Calculated properties

When ordered Cs0.5Rb0.5Te0.5Se0.5 (space group #156) is calculated with MS1, the volume is 48 Å3/atom.

When Y2Co4Si3P (space group #99) is calculated with PET-OMat-S (machine-learned potential), the elastic stiffness coefficient c44 is 109.5 GPa, the VRH Poisson's ratio is 0.238, the polycrystalline longitudinal sound velocity is 6.650 km s⁻¹, the polycrystalline shear wave velocity is 3.898 km s⁻¹ and the Debye temperature from elastic constants is 528.8 K.

We ran PBEsol on Fe13Ge3 (space group #221) (uniaxial [111] strain of +3%, laterally clamped) (remark: doubtful) and found that its strain energy per atom is 10.75 meV per atom.

We ran PBEsol on ordered In0.8Al0.2P0.2Sb0.8 (space group #160) and found that its formation energy from the elements is -0.1 eV atom⁻¹.